DFT-HSE06 run on CaLaPd2As2 (space group P-3m1), (11-20) surface, 6.4 Å film finished: DOS near E_F (about ±0.2 eV) = 0.566 states/eV per atom
DFT-HSE06 run on SrHN (space group Cmcm), (001) face, thickness t = 10.8 Å finished: film thickness t from the outermost nuclear positions = 9.890 Å, smallest interatomic separation = 1.033 Å
HSE06+BSE run on CoCl3 (space group P-31m), nanosheet, 1-layer-thick film finished: exciton binding energy (lowest direct state) = 1.886 eV, optical gap (lowest bright exciton) = 2.451 eV
DFT-PBEsol run on FrBrCl3 (space group P1) finished: theoretical maximum gap around the Fermi energy = 2.439 eV, theoretical occupied-unoccupied gap = 2.439 eV
DFT-PBEsol run on HgSnS (space group P-1), neutral S interstitial, 36-atom cell finished: theoretical occupied-unoccupied gap = 0.000 eV
DFT-r2SCAN run on Cu2Mg2Ca (space group I4/mmm), Cu_{i}^{×} center, cell size N_atoms = 25 finished: maximum atomic displacement in the host lattice = 0.613 Å
DFT-PBEsol run on FePt6Cu (space group Fm-3m), neutral Fe-on-Cu antisite, 32-atom cell (remark: not the ground state; doubtful) finished: cell spin magnetic moment = 19.99 Bohr magnetons
r2SCAN+SOC run on Ga2Zn2YSr (space group P-3m1), (11-20) face, thickness t = 6.7 Å finished: vacuum work function = 3.89 eV
DFT-r2SCAN run on MoW3V3 (space group P-1) finished: cell length a = 5.143 Å, lattice constant b = 6.706 Å, unit-cell edge length c = 6.711 Å
DFT-PBEsol run on ScNiCu (space group I4mm), (110) surface, 4.5 Å film finished: vacuum work function = 3.25 eV
DFT-r2SCAN run on D0c AlPt3 finished: cell length a = 5.468 Å, unit-cell edge length c = 7.896 Å
DFT-r2SCAN run on HgRbCsTe (space group P4222) finished: theoretical bandgap energy = 2.21 eV
r2SCAN0 run on NaKRbSb (space group F-43m), V_{K}^{×} center, cell size N_atoms = 32 (remark: doubtful) finished: cell spin magnetic moment = 1 Bohr magnetons
HSE03 run on Nb2Co7 (space group C2/m) finished: theoretical bandgap energy = 0.00 eV
PBEsol+SOC run on Cs3Ho2YSe6 (space group C2/m) (remark: not the ground state) finished: maximum local spin moment = 3.604 Bohr magnetons, maximum absolute site-resolved orbital moment m_orb = 3.356 Bohr magnetons
SOGGA run on Sr2ZnPAs (space group P21/m), (100) surface, 14.1 Å film (remark: doubtful: it includes the strain energy of another functional's geometry) finished: surface energy = 0.43 J m⁻²
HSE06+D3(BJ) run on Sn3V2S10 (space group C2/m), nanosheet, 1-layer-thick film (remark: doubtful: it includes the strain energy of another functional's geometry) finished: heat of formation = -0.65 eV per atom
WC run on AuPt12Mg3 (space group P4/mmm) finished: DOS near E_F (about ±0.4 eV) = 0.814 states/eV per atom
DFT (LDA) run on Zn5SeTe4 (space group I-4m2), (100) surface, 8.5 Å film finished: CBM depth below vacuum = 3.66 eV
optB88-vdW run on Zr2Hf3S8Te2 (space group P-3m1), S_{Te}^{×} center, 45-site supercell, all Δμ = 0 relative to the elemental phases (remark: doubtful: it includes the strain energy of another functional's geometry) finished: formation enthalpy = -1.41 eV
DFT-r2SCAN run on Ti2MgC (space group R-3m), (11-20) face, thickness t = 9.2 Å finished: vacuum work function = 3.32 eV
PET-OMat-S (machine-learned potential) run on Cu2CrS4, Fe substituting for Cu in a sheet, 1 in 8 finished: ΔE_sub = -0.66 eV
DFT-r2SCAN run on MnC2O6 (space group R-3), nanosheet, number of layers: 4 finished: magnetic moment = 0.33 μ_B/atom
DFT-HSE06 run on Cu13Pd2 (space group P-1), Pt_{Pd} center, substituted fraction x = 1/4 finished: DOS near E_F (about ±0.4 eV) = 0.238 states/eV per atom
DFT-r2SCAN run on SnGe2 (space group I41/amd), (001) surface, 9.0 Å film, hydrogen-capped finished: slab thickness between the outermost non-H nuclei = 7.497 Å, shortest distance between non-H atoms = 2.511 Å
optB88-vdW run on Pt4S3Se5 (space group Cm), nanosheet, number of layers: 2 (remark: doubtful) finished: CBM depth below vacuum = 4.35 eV
MACE-MPA-0 (machine-learned potential) run on NiTi2P (space group P21/m), (100) face, thickness t = 9.1 Å finished: surface energy = 2.01 J m⁻²
r2SCAN+rVV10 run on In5AgAuNi5 (space group Cm), Cu_{Ni} center (site 1 of 3), substituted fraction x = 1/15 finished: DOS near E_F (about ±0.4 eV) = 0.464 states/eV per atom
DFT-PBEsol run on PdPt3Ge2 (space group Pmc21), (110) surface, 9.9 Å film finished: vacuum work function = 4.94 eV
PBEsol+D3(BJ) run on SnMgSi2O6 (space group R3), nanosheet, 1-layer-thick film (remark: doubtful: it includes the strain energy of another functional's geometry) finished: heat of formation = -2.35 eV per atom
DFT-PBEsol run on GaIn4P5 (space group I-4), (100) face, thickness t = 9.1 Å finished: CBM depth below vacuum = 3.80 eV
r2SCAN+D3(BJ) run on Zn5Zr4Ca (space group P4/mmm), (101) face, thickness t = 9.9 Å finished: vacuum work function = 3.69 eV